First-principles data

r2SCAN+rVV10 predicts that the reaction H(g) + Cl* → HCl(g) (abstraction by a radical) at a surface Sn atom next to Ge on Ge(001)-(2×1)-Cl surface (in-plane supercell area 2.56 nm²) (remark: not checked against measurements) has an adsorption energy before reaction (negative if bound) of -0.07 eV, a reaction energy (from the separated reactants to the separated products) of -1.13 eV, a reaction energy (from the separated reactants to the adsorbed products, before desorption) of -1.42 eV and a desorption energy of the gaseous product of 0.29 eV. rev-vdW-DF2//r2SCAN+rVV10 gives the reaction TaCl5 → TaCl4* + Cl* (dissociative adsorption) on uncovered TiN(100) surface (in-plane supercell area 1.16 nm²) (remark: not checked against measurements) an adsorption energy before reaction (negative if bound) of -4.09 eV and a reaction energy (from the separated reactants to the product) of -4.02 eV. HSE06-D3(BJ)//r2SCAN+rVV10 with a ωB97M-V cluster correction gives the reaction O-B(OEt)2* + H2O → O-B(OH)(OEt)* + EtOH (co-reactant's ligand exchange; following O-H* + B(OEt)3 → O-B(OEt)2* + EtOH; the grafted B is bonded to one O of the surface) on hydroxylated α-cristobalite SiO2(101) (single silanols, 4.9 OH/nm²) (A_cell = 1.63 nm²) (remark: not checked against measurements) an adsorption energy before reaction (negative if bound) of -0.72 eV, a reaction energy (from the separated reactants to the separated products) of 0.33 eV, a reaction energy (from the separated reactants to the adsorbed products, before desorption) of -0.54 eV and a desorption energy of the gaseous product of 0.86 eV. RPBE//r2SCAN+rVV10 predicts that the etch step Br2(g) → Br (on a further Ge) + Br (on a further Ge), with the surface's Ge-Ge and Ge-Ge parted, and Ge-H formed (the first reaction of Br2 near the Ge-Ge back bond of (*Ge)GeBr3) on Ge(111) with a monolayer of H (one on each outermost Ge atom) (A_cell = 1.25 nm²) (remark: not checked against measurements) has an adsorption energy before reaction (negative if bound) of 0.25 eV and a reaction energy (from the separated reactants to the product) of 0.29 eV. HSE06-D3(BJ)//r2SCAN+rVV10 predicts that the etch step (*N)2SnF2 + HF(g) → (*N)SnF3···*NH (HF adding across the Sn-N back bond; once the site has reacted with 1 HF; Sn in place of the reacting Si atom; the site also has a dative bond to *NH2) on β-Si3N4(0001) with 6.0 NH2 and 6.0 NH per nm² (1.50 nm² cell) (remark: not checked against measurements) has an adsorption energy before reaction (negative if bound) of -0.75 eV and a reaction energy (from the separated reactants to the product) of -0.71 eV. r2SCAN+rVV10 gives the ligand transfer F* + Si(CH3)4 → CH3* + SiF(CH3)3, which hands CH3 to the added Zr atom (originally bonded to 6 F) on β-ZrF4(100) + 1 ZrF4 unit (1.54 nm² slab cell) (remark: not checked against measurements) an adsorption energy before reaction (negative if bound) of -0.47 eV, a reaction energy (from the separated reactants to the separated products) of 0.75 eV, a reaction energy (from the separated reactants to the adsorbed products, before desorption) of -0.14 eV and a desorption energy of the gaseous product of 0.89 eV. rev-vdW-DF2//r2SCAN+rVV10 gives the reaction O-H* + AlMe3 → O-AlMe2* + CH4 (first ligand exchange) on Si0.5Ge0.5(100), with OH on each dimer's Si and H on its Ge, on alternate sides of the row (1.22 nm² cell) (remark: not checked against measurements; one random arrangement of the alloy) an adsorption energy before reaction (negative if bound) of -1.23 eV, a reaction energy (from the separated reactants to the separated products) of -2.07 eV, a reaction energy (from the separated reactants to the adsorbed products, before desorption) of -2.18 eV and a desorption energy of the gaseous product of 0.11 eV. RPBE//r2SCAN+rVV10 predicts that the etch step (*Si)2(*SiH)SiH + H2O2(g) → (*Si)(*SiH)SiH(OH) + *Si(OH) (H2O2 breaking the Si-Si back bond; doped with P; P in place of a subsurface Si, two bonds from the site) on (2×1) Si(100) with one hydrogen atom chemisorbed on each atom of the surface dimers (A_cell = 1.18 nm²) (remark: not checked against measurements; a state is metallic, and so sensitive to the k-mesh) has an adsorption energy before reaction (negative if bound) of 0.16 eV.